Computed values

Na2Fe2OSe2 (space group I4/mmm) / PBEsol / lowest q = 0 optical phonon frequency ν_opt (minus sign if imaginary) -54.81 cm-1
orthorhombic Al3CuRu2 (space group No. 65) / PBEsol / lowest q = 0 optical phonon frequency ν_opt (minus sign if imaginary) 132.7 cm-1
Pd2Ni (space group C2/m) / MEAM (force field) / lowest q = 0 optical phonon frequency ν_opt (minus sign if imaginary) 68.28 cm-1
monoclinic BBrCl4La4 (space group No. 12) / PBEsol / lowest q = 0 optical phonon frequency ν_opt (minus sign if imaginary) 28.46 cm-1
monoclinic CGe11 (space group No. 5) / PET-MAD-S 1.6 (machine-learned potential) / lowest q = 0 optical phonon frequency ν_opt (minus sign if imaginary) 58.85 cm-1
hexagonal Au3Co2Ti3 (space group No. 189) / EAM (force field) / lowest q = 0 optical phonon frequency ν_opt (minus sign if imaginary) 43.85 cm-1
Fe3Al2Ge (space group P63/mmc) / SevenNet-0 (machine-learned potential) / lowest q = 0 optical phonon frequency ν_opt (minus sign if imaginary) 83.07 cm-1
Sc4HfCu5 (space group P4/mmm) / PBEsol / lowest q = 0 optical phonon frequency ν_opt (minus sign if imaginary) 51.34 cm-1
trigonal CuPt2Si2Sr (space group No. 164) / PBEsol / lowest q = 0 optical phonon frequency ν_opt (minus sign if imaginary) 69.46 cm-1
tetragonal Co2Ga3Mn (space group No. 123) / PET-OMat-S (machine-learned potential) / lowest q = 0 optical phonon frequency ν_opt (minus sign if imaginary) 101.7 cm-1
double perovskite La2MgO6Pt / MACE-MPA-0 (machine-learned potential) / lowest q = 0 optical phonon frequency ν_opt (minus sign if imaginary) 74.25 cm-1
orthorhombic CuIrMg3 (space group No. 63) / PET-OMat-S (machine-learned potential) / lowest q = 0 optical phonon frequency ν_opt (minus sign if imaginary) 42.05 cm-1
Rh4Ni5 (space group I4/mmm) / SevenNet-0 (machine-learned potential) / lowest q = 0 optical phonon frequency ν_opt (minus sign if imaginary) 108.8 cm-1
tetragonal Nb2Si2W (space group No. 127) / SevenNet-0 (machine-learned potential) / lowest q = 0 optical phonon frequency ν_opt (minus sign if imaginary) 78.16 cm-1
hexagonal GaSb2Y6 (space group No. 189) / PBEsol / lowest q = 0 optical phonon frequency ν_opt (minus sign if imaginary) 40.39 cm-1
orthorhombic Ge6TaV2 (space group No. 21) / MACE-MPA-0 (machine-learned potential) / lowest q = 0 optical phonon frequency ν_opt (minus sign if imaginary) 102.7 cm-1
tetragonal Ag3AlLa (space group No. 107) / PET-OMAD-S (machine-learned potential) (remark: doubtful: it relaxed to a cell whose proportions differ from the given one's by over 8%) / lowest q = 0 optical phonon frequency ν_opt (minus sign if imaginary) 81.24 cm-1
rhombohedral NSc2Y (space group No. 166) / SevenNet-0 (machine-learned potential) / lowest q = 0 optical phonon frequency ν_opt (minus sign if imaginary) 53.45 cm-1
tetragonal IrNi2Rh (space group No. 119) / PBEsol / lowest q = 0 optical phonon frequency ν_opt (minus sign if imaginary) 169.3 cm-1
triclinic NbTa4Ti2 (space group No. 2) / PET-MAD-S 1.6 (machine-learned potential) / lowest q = 0 optical phonon frequency ν_opt (minus sign if imaginary) 55.10 cm-1
InGa3Al2P6 (space group C2) / MACE-MPA-0 (machine-learned potential) / lowest q = 0 optical phonon frequency ν_opt (minus sign if imaginary) 81.36 cm-1
rhombohedral Ag4AlCu3 (space group No. 160) / PBEsol / lowest q = 0 optical phonon frequency ν_opt (minus sign if imaginary) 34.77 cm-1
monoclinic Pb3Se2SnTe2 (space group No. 8) / PET-OMat-S (machine-learned potential) / lowest q = 0 optical phonon frequency ν_opt (minus sign if imaginary) 16.81 cm-1
tetragonal NbPt2 (space group No. 139) / PBEsol / lowest q = 0 optical phonon frequency ν_opt (minus sign if imaginary) 111.5 cm-1
tetragonal Ge2LaMnPd (space group No. 119) / SevenNet-l3i5 (machine-learned potential) / lowest q = 0 optical phonon frequency ν_opt (minus sign if imaginary) 69.95 cm-1
rhombohedral Al4As4InSb (space group No. 160) / PBEsol / lowest q = 0 optical phonon frequency ν_opt (minus sign if imaginary) 37.46 cm-1
TiTaMoCo (space group F-43m) / EAM (force field) / lowest q = 0 optical phonon frequency ν_opt (minus sign if imaginary) 156.3 cm-1
cubic IrMnTiZn (space group No. 216) / MACE-MPA-0 (machine-learned potential) / lowest q = 0 optical phonon frequency ν_opt (minus sign if imaginary) 153.4 cm-1
tetragonal MgPtZr2 (space group No. 99) / EAM (force field) / lowest q = 0 optical phonon frequency ν_opt (minus sign if imaginary) 98.14 cm-1
Pt4Ag5 (space group I4/mmm) / PBEsol / lowest q = 0 optical phonon frequency ν_opt (minus sign if imaginary) 94.49 cm-1
Ge5SSe3Te (space group R3m) / PET-OMat-S (machine-learned potential) / lowest q = 0 optical phonon frequency ν_opt (minus sign if imaginary) 33.33 cm-1
orthorhombic SbSeZr (space group No. 71) / PBEsol / lowest q = 0 optical phonon frequency ν_opt (minus sign if imaginary) 81.64 cm-1